DFT results

Ti2Ga5 (P4/mbm, no. 127) / r2SCAN / lattice parameter a 9.106 angstrom / unit-cell parameter c 2.771 angstrom / crystallographic density D_x 6.424 g cm⁻³ / nearest-neighbor distance averaged over all atoms 2.711 angstrom / smallest interatomic separation 2.706 angstrom
Ga2Te5, sheet / r2SCAN / lattice parameter a 4.171 angstrom / cell length b 16.46 angstrom / thickness t measured between outermost atomic centres 4.033 angstrom
titanium trialuminide (R-3m, no. 166) / r2SCAN / lattice parameter a 2.905 angstrom / unit-cell parameter c 26.91 angstrom
wurtzite magnesium selenide (P6_3mc, no. 186), S dopant on a Se site, 2.78% S substitution / HSE06 / lattice parameter a 4.223 angstrom / unit-cell parameter c 6.802 angstrom / average of the 4 shortest interatomic distances from the doping site 2.480 angstrom / relative change in volume per atom -0.417 %
Ga7P6As (Cm, no. 8), S dopant on a P site (site 4 of 6), 1 out of 12 / r2SCAN / lattice parameter a 12.82 angstrom / cell length b 3.917 angstrom / unit-cell parameter c 11.60 angstrom / average of the 4 shortest interatomic distances from the doping site 2.447 angstrom / relative change in volume per atom 0.654 %
D022 niobium trialuminide, Sc dopant on a Nb site, 20% Sc substitution / r2SCAN / lattice parameter a 3.853 angstrom / unit-cell parameter c 8.665 angstrom / average of the 12 shortest interatomic distances from the doping site 2.858 angstrom / relative change in volume per atom 1.989 %
Gd2GeO5 (P2_1/c, no. 14), W dopant on a Ge site, 1 out of 4 / PBEsol / lattice parameter a 9.446 angstrom / cell length b 7.038 angstrom / unit-cell parameter c 6.801 angstrom / average of the 4 shortest interatomic distances from the doping site 1.900 angstrom / relative change in volume per atom 3.907 %
chalcopyrite cadmium tin diarsenide, W dopant on a Cd site, 1 out of 8 / r2SCAN / lattice parameter a 6.109 angstrom / unit-cell parameter c 12.10 angstrom / average of the 4 shortest interatomic distances from the doping site 2.427 angstrom / relative change in volume per atom -0.607 %